Calculated properties

WC-type MoC was studied in DFT (r2SCAN), where its line resistivity at 8 nm linewidth and 300 K (square cross-section, r2SCAN) equals 22.5 micro-ohm cm.
Within DFT (r2SCAN), Zr3Ta8C7 (space group P-3m1) is found to have a line resistivity at 8 nm linewidth and 300 K (square cross-section, r2SCAN) of 39.0 micro-ohm cm.
Within DFT (r2SCAN), ZrNb2C2 (space group Immm) is found to have a line resistivity at 8 nm linewidth and 300 K (square cross-section, r2SCAN) of 21.1 micro-ohm cm.
Within DFT (r2SCAN), W2ReRh3 (space group P2/c) is found to have a line resistivity at 8 nm linewidth and 300 K (square cross-section, r2SCAN) of 23.2 micro-ohm cm.